Computed values

## Bi2Si2O7 [C2/m, no. 12], (110) slab, 5.6 Å slab
SG4 results
electron affinity (EA): 3.43 eV

## Cd5OS4 [I-4m2, no. 119], (100) slab, 6.1 Å slab
HISS results
remark: doubtful: the cells may differ in a second way, such as a distortion that only some of them made, so their differences needn't come from the stated change
electron affinity (EA): 3.98 eV

## Mn2ZnO6 [P-31m, no. 162], (11-20) slab, 9.6 Å slab
HSE06 results
remark: doubtful
electron affinity (EA): 6.77 eV

## ordered Sr0.5Ca0.5ZnSi [P-3m1, no. 164], (11-20) slab, 8.4 Å slab
PBEsol results
electron affinity (EA): 2.81 eV

## BiAlTe3 [P21/m, no. 11], (001) slab, 21.4 Å slab
PBEsol results
electron affinity (EA): 4.03 eV

## CdCl2-type cadmium bromide [R-3m, no. 166], freestanding sheet, 5-layer
r2SCAN+D3(BJ) results
electron affinity (EA): 4.03 eV

## Sr3SiO [Pnma], (001) surface, 3.5 Å film
HSE12s results
electron affinity (EA): 2.22 eV

## Cd2HgSSe2 [P3m1, no. 156], (11-20) slab, 6.4 Å slab
vdW-DF-cx results
electron affinity (EA): 4.44 eV

## TiVO4 [Pmma, no. 51], (100) slab, 5.7 Å slab
HSE06 results
remark: doubtful
electron affinity (EA): 4.41 eV

## CsSnF2Br [Cm, no. 8], (010) slab, 10.7 Å slab
LDA results
electron affinity (EA): 2.79 eV

## AgAuAl2O4 [P-6m2, no. 187], (11-20) slab, 5.8 Å slab
HSE12s results
electron affinity (EA): 3.30 eV

## RbSrSb [P4/nmm], (100) surface, 14.0 Å film
HSEsol results
electron affinity (EA): 2.29 eV

## In4S2Se3Te, neutral Te-on-S antisite (site 1 of 2) in a sheet, 20-atom cell
HSE06 results
remark: doubtful
electron affinity (EA): 5.19 eV

## HfSeTe [Pm, no. 6], freestanding sheet, 2-layer
HSE06+D3(BJ) results
remark: doubtful
electron affinity (EA): 4.76 eV

## VTeI [P21/m, no. 11], freestanding sheet, 2-layer
rSCAN results
electron affinity (EA): 4.56 eV

## Ag2SiSeTe2 [Cmc21, no. 36], (010) slab, 11.1 Å slab
HISS results
electron affinity (EA): 3.91 eV

## TaAsO5, film, in (100) orientation,, about 10 Å thick, orientation given in the ordered crystal's axes, with sulfur in place of the outermost oxygen
LDA results
electron affinity (EA): 5.15 eV

## iron(II) fluoride (FeF2) [C2/m, no. 12], (110) slab, 12.0 Å slab
HSE06 results
remark: not the ground state
electron affinity (EA): 2.46 eV

## Hf3S4Se2, vanadium atom occupying a Hf lattice site in a sheet, 1 in every 12 substituted
HISS results
remark: doubtful: the cell isn't fully relaxed
electron affinity (EA): 5.40 eV

## SrCrMn2F8 [Cmmm, no. 65], (100) slab, 3.5 Å slab
HSEsol results
remark: not the ground state
electron affinity (EA): 3.55 eV

## SnPtO4, Ge substituting for Sn in a sheet, 25% Ge
mBEEF results
electron affinity (EA): 5.37 eV

## ordered CdS0.5Te0.5 [Pmc21, no. 26], (010) slab, 7.5 Å slab
PBEsol results
electron affinity (EA): 4.24 eV

## ordered Cd0.25Zn0.75Se0.75Te0.25 [P3m1, no. 156], (11-20) slab, 6.2 Å slab
r2SCAN results
electron affinity (EA): 3.50 eV

## AsSBr [P21/m, no. 11], freestanding sheet, 2-layer
HSE06+D3 results
electron affinity (EA): 4.58 eV

## CsLiCd3O4 [Cm, no. 8], (010) slab, 5.6 Å slab
PBEsol results
electron affinity (EA): 3.60 eV

## LaTlSSe [R3m, no. 160], (11-20) slab, 10.7 Å slab
r2SCAN results
electron affinity (EA): 2.53 eV

## TeSe [P212121], (001) surface, 16.8 Å film
AM05 results
electron affinity (EA): 4.08 eV

## CeSiO4 [I41/amd], (110) surface, 9.9 Å film
r2SCAN results
electron affinity (EA): 5.90 eV

## ZrTi2Sn2Se10 [C2/m], sheet, 1 layer
r2SCAN+D3(BJ) results
electron affinity (EA): 5.42 eV

## Bi2Ge2O7 [C2/m, no. 12], (110) slab, 11.3 Å slab
r2SCAN+D3(BJ) results
electron affinity (EA): 3.49 eV

## ZrPt4S5Se5 [Cm], sheet, 2 layers
r2SCAN+D3(BJ)-ATM results
remark: doubtful
electron affinity (EA): 5.00 eV

## CuGaOS [P21/c, no. 14], (001) slab, 14.7 Å slab
HLE16 results
electron affinity (EA): 4.82 eV